Computed values

With LDA, we obtain for Hf-substituted anatase TiO2 (1 Hf on Ti sites per 8 formula units) ((001) epilayer, biaxial strain -2%, SG P-4, parent anatase axes, a ≤ b, single domain, T = 0 K, const. strain) (remark: the same calculation in r2SCAN+rVV10 missed its lab check) a permittivity between fields of ±1 MV/cm (normal to the film) of 24.1, a polarization induced by 1 MV/cm (normal to the film) of 2.05 μC/cm² and an energy density stored at 1 MV/cm (normal to the film) of 1.02 J/cm³.
Calculations on rutile TiO2 with 1 Al_Ti and 1 H_i per 8-f.u. cell ((110) film with in-plane lattice fixed to RuO2, most favorable arrangement found, P1 symmetry, a ≤ b in the ideal rutile frame, one domain, fixed-cell response at 0 K) with r2SCAN+rVV10 with PBEsol's Born charges and ε∞ (remark: this method missed its lab check; the cell is polar, so this may be a frozen ferroelectric's response; undoped rutile TiO2 comes out much too soft) yield a permittivity between fields of ±1 MV/cm (normal to the film) of 151, a polarization induced by 1 MV/cm (normal to the film, in the stiffer sense) of 11.04 μC/cm² and an energy density stored at 1 MV/cm (normal to the film, in the stiffer sense) of 4.93 J/cm³.
Calculations on Al/Ta co-substituted anatase TiO2 with 1 Al and 1 Ta on the Ti sublattice per 16 f.u. (lowest arrangement found, stress-free, space group Pmm2, the ideal anatase cell's axes a ≤ b, single domain at 0 K and fixed strain) with PBEsol (remark: the same calculation in r2SCAN+rVV10 missed its lab check) yield a permittivity between fields of ±1 MV/cm (along b) of 54.3, a polarization induced by 1 MV/cm (along b) of 4.72 μC/cm² and an energy density stored at 1 MV/cm (along b) of 2.34 J/cm³.
With r2SCAN+rVV10 with PBEsol's Born charges and ε∞, we obtain for perovskite SrZrO3 (stress-free, space group Pnma, pseudocubic axes a ≤ b ≤ c, single domain at 0 K and fixed strain) (remark: not checked against measurements) a permittivity between fields of ±1 MV/cm (along a) of 35.9, a polarization induced by 1 MV/cm (along a) of 3.09 μC/cm² and an energy density stored at 1 MV/cm (along a) of 1.55 J/cm³.
Calculations on Si-substituted anatase TiO2 (1 Si on Ti sites per 8 formula units) ((001) epilayer, biaxial strain +2%, SG P-42m, parent anatase axes, a ≤ b, single domain, T = 0 K, const. strain) with r2SCAN+rVV10 with PBEsol's Born charges and ε∞ (remark: this method missed its lab check) yield a permittivity between fields of ±1 MV/cm (normal to the film) of 23.0, a polarization induced by 1 MV/cm (normal to the film) of 1.95 μC/cm² and an energy density stored at 1 MV/cm (normal to the film) of 0.98 J/cm³.
Calculations on Bi-doped anatase TiO2 with 2 Bi substituting for Ti and 1 oxygen vacancy per 8 formula units (stress-free P-1 cell, most stable atomic arrangement found, axes from the ideal anatase lattice (a ≤ b), evaluated for a single domain at 0 K with strain clamped) with LDA (remark: the same calculation in r2SCAN+rVV10 missed its lab check; the anatase cell is probably only metastable; the field probably drives it into or near another form) yield a permittivity between fields of ±1 MV/cm (along b) of 102, a polarization induced by 1 MV/cm (along b) of 8.92 μC/cm² and an energy density stored at 1 MV/cm (along b) of 5.63 J/cm³.
With r2SCAN+rVV10 with PBEsol's Born charges and ε∞, we obtain for SrTiO3 in the perovskite structure with 1 Y and 1 F substituting for Ti and O, respectively, per 4 f.u. (minimum-energy configuration among those sampled, fully optimized, P1 symmetry, a ≤ b ≤ c in pseudocubic notation, monodomain, clamped-cell response at 0 K) (remark: this method missed its lab check; the cell is polar, so this may be a frozen ferroelectric's response; omits the quantum motion that keeps real SrTiO3 non-polar) a permittivity between fields of ±1 MV/cm (along a) of 104, a polarization induced by 1 MV/cm (along a, in the stiffer sense) of 6.27 μC/cm², an energy density stored at 1 MV/cm (along a, in the stiffer sense) of 2.71 J/cm³, a polarization induced by 1 MV/cm (along a, in the softer sense) of 11.90 μC/cm² and an energy density stored at 1 MV/cm (along a, in the softer sense) of 5.19 J/cm³.
With LDA, we obtain for TiO2:Y (rutile, 2 Y_Ti + 1 V_O in 8 f.u.) (most stable configuration considered, (001) epilayer with -2% biaxial strain, C2 symmetry, undistorted rutile axes ordered so that a ≤ b, one domain, fixed cell, 0 K) (remark: the same calculation in r2SCAN+rVV10 missed its lab check; the cell is polar, so this may be a frozen ferroelectric's response; its symmetry isn't settled; undoped rutile TiO2 comes out much too soft) a permittivity between fields of ±1 MV/cm (normal to the film) of 62.2, a polarization induced by 1 MV/cm (normal to the film) of 5.42 μC/cm² and an energy density stored at 1 MV/cm (normal to the film) of 2.63 J/cm³.
Calculations on rutile-structured TiO2 with Al-for-Ti and F-for-O substitutions (1 and 1, respectively, per 8-f.u. supercell) (most stable configuration found, (001)-oriented film, 0% in-plane biaxial strain, Cm symmetry, axes of the ideal rutile cell, a ≤ b, monodomain, fixed strain, 0 K) with PBEsol (remark: the same calculation in r2SCAN+rVV10 missed its lab check; the cell is polar, so this may be a frozen ferroelectric's response; undoped rutile TiO2 comes out much too soft) yield a permittivity between fields of ±1 MV/cm (normal to the film) of 144, a polarization induced by 1 MV/cm (normal to the film, in the stiffer sense) of 11.82 μC/cm² and an energy density stored at 1 MV/cm (normal to the film, in the stiffer sense) of 5.36 J/cm³.
Calculations on anatase TiO2 ((112) film at -1% biaxial strain, space group C2/c, the ideal anatase cell's axes a ≤ b, single domain at 0 K and fixed strain) with PBEsol (remark: the same calculation in r2SCAN+rVV10 missed its lab check) yield a permittivity between fields of ±1 MV/cm (normal to the film) of 57.0, a polarization induced by 1 MV/cm (normal to the film) of 4.96 μC/cm² and an energy density stored at 1 MV/cm (normal to the film) of 2.46 J/cm³.
With LDA, we obtain for a rutile TiO2 supercell (8 formula units) with 1 Si substituting for Ti ((110) film clamped to the lattice of RuO2, space group P1, the ideal rutile cell's axes a ≤ b, single domain at 0 K and fixed strain) (remark: the same calculation in r2SCAN+rVV10 missed its lab check; for one orientation of the dopants; seems to include a switch that may be irreversible; the cell is polar, so this may be a frozen ferroelectric's response; undoped rutile TiO2 comes out much too soft) a permittivity between fields of ±1 MV/cm (normal to the film) of 117, a polarization induced by 1 MV/cm (normal to the film, in the stiffer sense) of 7.11 μC/cm² and an energy density stored at 1 MV/cm (normal to the film, in the stiffer sense) of 3.32 J/cm³.
Calculations on RP-phase Sr4Ti3O10 ((001) film at -2% biaxial strain, space group Cmce, the ideal Ruddlesden-Popper cell's axes a ≤ b, single domain at 0 K and fixed strain) with LDA (remark: the same calculation in r2SCAN+rVV10 missed its lab check) yield a permittivity between fields of ±1 MV/cm (normal to the film) of 45.5, a polarization induced by 1 MV/cm (normal to the film) of 3.94 μC/cm² and an energy density stored at 1 MV/cm (normal to the film) of 1.96 J/cm³.
Calculations on Hf-alloyed CaTiO3 perovskite with 7 Hf on the Ti sublattice per 8 formula units (constant-strain, single-domain values at 0 K for one stress-free quasirandom P-1 structure, pseudocubic axes ordered a ≤ b ≤ c) with PBEsol (remark: not checked against measurements; r2SCAN+rVV10 overestimates undoped CaTiO3's permittivity) yield a permittivity between fields of ±1 MV/cm (along a) of 57.4, a polarization induced by 1 MV/cm (along a) of 5.00 μC/cm² and an energy density stored at 1 MV/cm (along a) of 2.46 J/cm³.
With r2SCAN+rVV10 with PBEsol's Born charges and ε∞, we obtain for a (110)-oriented rock-salt MgO/BeO superlattice (5 and 1 cation planes in turn, stress-free, space group Pm, pseudocubic axes a ≤ b, single domain at 0 K and fixed strain) (remark: not checked against measurements; r2SCAN+rVV10 misses the rise in permittivity seen in real (Be,Mg)O films) a permittivity between fields of ±1 MV/cm (normal to the layers) of 8.69, a polarization induced by 1 MV/cm (normal to the layers) of 0.68 μC/cm² and an energy density stored at 1 MV/cm (normal to the layers) of 0.34 J/cm³.
Calculations on Ba-alloyed SrTiO3 perovskite with 1 Ba on the Sr sublattice per 4 formula units ((110) film at -2% biaxial strain, space group Pmm2, pseudocubic axes a ≤ b, single domain at 0 K and fixed strain) with PBEsol (remark: the same calculation in r2SCAN+rVV10 missed its lab check; functionals disagree on how polar it is; for one orientation of the dopants; seems to include a switch that may be irreversible; the cell is polar, so this may be a frozen ferroelectric's response; omits the quantum motion that keeps real SrTiO3 non-polar) yield a permittivity between fields of ±1 MV/cm (normal to the film) of 361, a polarization induced by 1 MV/cm (normal to the film, in the stiffer sense) of 8.48 μC/cm² and an energy density stored at 1 MV/cm (normal to the film, in the stiffer sense) of 4.12 J/cm³.
Calculations on perovskite SrHfO3 with 1 Mg for Hf and 2 Ta for Hf in 8 formula units (lowest arrangement found, stress-free, space group P-1, pseudocubic axes a ≤ b ≤ c, single domain at 0 K and fixed strain) with PBEsol (remark: not checked against measurements) yield a permittivity between fields of ±1 MV/cm (along a) of 34.5, a polarization induced by 1 MV/cm (along a) of 2.97 μC/cm² and an energy density stored at 1 MV/cm (along a) of 1.48 J/cm³.